{"formula": "Al2InSb4Ti", "sg": "#82", "xc": "HISS", "remark": "doubtful", "calculated electronic band gap [eV]": 1.41}
{"formula": "La3LuS4SeTe", "sg": "#1", "xc": "DFT-PBEsol", "calculated electronic band gap [eV]": 1.87}
{"formula": "Ca2N2S", "sg": "#15", "xc": "r2SCAN+SOC", "calculated electronic band gap [eV]": 0.00}
{"formula": "Ge4MoW", "sg": "#65", "xc": "DFT-HSE06", "calculated electronic band gap [eV]": 0.00}